formula	symmetry	theory	short-range HFX fraction αSR (tuned) [%]	spread of the WF selected for tuning [Å²]
MgZn2C3O9	C2/c, no. 15	an optimally tuned hybrid (PBE-based)	35.9	0.89
Ba3Sc2O5I2	I4/mmm	an optimally tuned hybrid (PBE-based)	49.8	2.59
Cu4SrBaO4	I-4m2, no. 119	an optimally tuned hybrid (PBE-based)	27.9	0.88
Na3ScBr6	R-3	an optimally tuned hybrid (PBE-based)	49.2	1.72